RPBE run on HfNi2Si2 in I4/mmm, tetragonal, [001] axis strained uniaxially by -2% finished: density of states within about 0.2 eV of the Fermi level = 0.506 states/eV per atom, energy relative to the unstrained cell = 2.535 meV/atom, uniaxial stress, positive in tension = -3.348 GPa
DFT-PBEsol run on Ge9Si2C5 in Pm, monoclinic finished: density of states within about 0.4 eV of the Fermi level = 0.279 states/eV per atom
DFT-PBEsol run on WSSe, atomically thin sheet, +4% uniaxial strain along the shortest lattice vector finished: ionization potential = 5.44 eV
AM05 run on FeCoPd in P3m1 finished: magnetic moment = 1.56 μB/atom